First-principles data

B<sub>2</sub>NP (P3m1), +1% strain along [1-100], no Poisson relaxation by LDA → frequency of the lowest Γ-point optical mode (negative values denote imaginary frequencies) 268.4 cm⁻¹
ZnAl<sub>2</sub>S<sub>4</sub> (zinc thioaluminate), nanosheet by HSE → calculated E<sub>g</sub> 0.00 eV
ordered Ga<sub>0.5</sub>Al<sub>0.5</sub>As<sub>0.5</sub>Sb<sub>0.5</sub> (R3m) by GGA-PBE → unit cell dimension a 4.247 Å, lattice constant c 20.78 Å, D<sub>calc</sub> 4.504 g/cc, nearest-neighbor distance averaged over all atoms 2.545 Å
Sn2SSe3, sheet by r²SCAN (remark: doubtful) → electron affinity (EA) 5.17 eV